The V<sub>Si</sub>–F<sub>O</sub> pair in alpha-quartz SiO<sub>2</sub> (charge -2, spin 1/2, about C1 symmetry) was studied in r2SCAN on HSE06 geometries (remark: HSE06, which gave the structure, may spread the hole too far), where its total spin population on the F atoms equals 0.00 electrons, its total spin population on the O atoms equals 0.98 electrons and its total spin population on the Si atoms equals 0.02 electrons.
F on O's site next to Mg on In's site in bixbyite In2O3 (space group Ia-3) (charge +1, spin 1/2, on the In site with 6 O at a mean 2.18 Å, about C1 symmetry) was studied in r2SCAN on HSE06 geometries, where its total spin population on the F atoms equals 0.00 electrons, its total spin population on the In atoms equals -0.03 electrons, its total spin population on the Mg atoms equals 0.00 electrons and its total spin population on the O atoms equals 1.03 electrons.
The F<sub>i</sub>–V<sub>Si</sub> pair in Si (charge -1, spin 1, about C3v symmetry) was studied in r2SCAN on HSE06 geometries, where its total spin population on the F atoms equals 0.06 electrons and its total spin population on the Si atoms equals 1.94 electrons.